First-principles data

Calculations on ZnO in F-43m with PBEsol yield a shear modulus (Hill average) of 39.65 GPa, a Young's modulus (Hill average) of 109.0 GPa, an elastic constant C11 of 170.7 GPa, an elastic constant C12 of 132.5 GPa and an elastic constant C44 of 64.35 GPa. In the lab, ZnO (P63mc) shows a shear modulus of 45.6 GPa (ceramic, pore-free) and a Young's modulus of 120 GPa (303 K).
Calculations on GaInLu<sub>2</sub>O<sub>6</sub> in P-3m1 with MACE-MPA-0+D3(BJ) (machine-learned potential) yield a shear modulus (Hill average) of 23.69 GPa, a Young's modulus (Hill average) of 67.54 GPa, an elastic constant C11 of 228.0 GPa, an elastic constant C12 of 221.4 GPa, an elastic constant C13 of 77.63 GPa and an elastic constant C33 of 203.4 GPa.
Calculations on Ni<sub>3</sub>CdO<sub>4</sub> in Pm-3m with CHGNet 0.3.0 (machine-learned potential) yield a shear modulus (Hill average) of 53.25 GPa, a Young's modulus (Hill average) of 146.3 GPa, an elastic constant C11 of 289.5 GPa, an elastic constant C12 of 143.8 GPa, an elastic constant C44 of 43.08 GPa and a Poisson's ratio (Hill average) of 0.373.
With PBE, we obtain for WAgO<sub>3</sub> in Pm-3m a shear modulus (Hill average) of 64.33 GPa, a Young's modulus (Hill average) of 176.0 GPa, an elastic constant C11 of 421.2 GPa, an elastic constant C12 of 122.2 GPa, an elastic constant C44 of 33.60 GPa and a Poisson's ratio (Hill average) of 0.368.